First-principles data

According to PBE0-D3(BJ)/SMD//B3LYP-D4, the aqueous cleavage of the Si-O bond of Si(OH)3-OSi(OH)F2 (a cluster model of SiO2) by HF with H3O⁺ (3 further explicit waters, etchant at 1 mol/L, its parts already together, associative path) (remark: this method missed its lab check; the change with temperature is unreliable) has a log10 of the Eyring rate per bond in s⁻¹ (80 °C, 1 mol/L of preassociated etchant) of 2.3.
At the r²SCAN level, rhombohedral Y2Rh3Ge (space group R-3m, rhombohedral) (remark: not checked against measurements) shows a share of the projected density of states at the Fermi level (Ge s orbitals) of 1 % and a share of the projected density of states at the Fermi level (Ge p orbitals) of 12 %.
At the r²SCAN level, chlorine substituting for oxygen in amorphous gallium zinc oxide with Ga:Zn = 1:5 (charge -1, as a chloride ion, with two electrons trapped near it, with Cl bonded to Zn at 2.38 Å, Zn at 2.41 Å, Zn at 2.60 Å, Zn at 2.77 Å) (remark: a learned potential made the glass; in a larger cell the conduction band may take its electrons) shows a highest harmonic wavenumber of the defect's atoms, with the host held of 252 cm-1 and a Bader charge of that Cl of -0.67 e.
At the transition-state theory on r2SCAN+rVV10 level, the reaction BuPO3H2 → C4H10O3P* + H* (by C-H scission; BuPO3H2 = butylphosphonic acid) on bare tungsten(110) (1.13 nm² cell, gas at 10 Pa) (remark: this method missed its lab check on sticking probabilities; with estimated vibrations) shows a log10 of the prefactor of the reaction from the adsorbed state in s⁻¹ (250 °C) of 12.6 and a log10 of the rate constant of the reaction from the adsorbed state in s⁻¹ (250 °C) of 7.3.
At the non-spin-polarized r2SCAN+rVV10//rev-vdW-DF2 in VASP level, CH3C(O)CHCCH(ads) → CH3CCHCCH(ads) + O(ads) on the Mo(321) surface (remark: the same calculation in rev-vdW-DF2 missed its lab check; these minima needn't be the lowest) shows a forward barrier from the local minimum just before the transition state of 0.103 eV and a reverse barrier from the local minimum just after the transition state of 0.760 eV.
According to ωB97M-V/SMD//B3LYP-D4 with no outer waters and a literature proton hydration energy, the dissociation of [Ni(H3SiO4)(H2O)5]⁺ into [Ni(H3SiO4)(OH)(H2O)4] and H⁺ in aqueous solution (ligand, in any protonation state: silicate) (remark: this method missed its lab check; the method's mean absolute error on like measurements is 4.1 log units) has a pKa at 25 °C of 9.2 and a standard Gibbs energy of reaction at 25 °C of 52.4 kJ/mol.
According to HSE06 ΔSCF on r2SCAN geometries, a Si self-interstitial (Si_i) in zinc-blende Si0.5Ge0.5 (an ordered alloy, charge 0, atom: Ge with 4 Si at 2.39 to 2.58 Å and 1 Ge at 2.63 Å, bonded to the defect's own Ge) (remark: such values missed their lab check; one k-point can split like atoms by about 0.3 eV) has a core-level Ge 2p binding-energy shift (relative to the perfect crystal) of 0.26 eV.
According to r2SCAN+rVV10, the etch step HCl(g) → Cl (on 1 Zn) + H (on 1 O) (HCl splitting its H-Cl bond, starting over Zn and O) on bare wz-ZnO(10-10) slab (1.34 nm² cell) has a zero-point correction to the reaction energy (from the separated reactants to the product) of 0.15 eV.